a film of tetragonal WB(001) on cubic TbAs(100) was studied in r2SCAN+rVV10, where its work of separation equals 1.84 J/m2, its shortest interfacial contact distance equals 2.18 Å and its contact potential equals 0.69 eV. a film of monoclinic Ba₃As₁₄(010) on cubic In₂O₃(110) was studied in r2SCAN+rVV10, where its work of separation equals 0.80 J/m2, its shortest interfacial contact distance equals 2.47 Å and its interfacial dipole equals 0.63 eV.